Simulation summary

Cr2RuRh [Cm] by DFT (r2SCAN) => Bader volume averaged over Cr sites 10.7 Å³, Bader volume averaged over Ru sites 16.3 Å³, Bader volume averaged over Rh sites 16.3 Å³
SrIrGa4 [Pmma] by DFT (r2SCAN) => Ir 5d PDOS per atom integrated over occupied states 8.1, DOS-weighted average of E − EF over occupied Ir 5d states -3.21 eV, Ga 4s PDOS per atom integrated over occupied states 1.2, DOS-weighted average of E − EF over occupied Ga 4s states -6.26 eV, Ga 4p PDOS per atom integrated over occupied states 2.2, DOS-weighted average of E − EF over occupied Ga 4p states -3.26 eV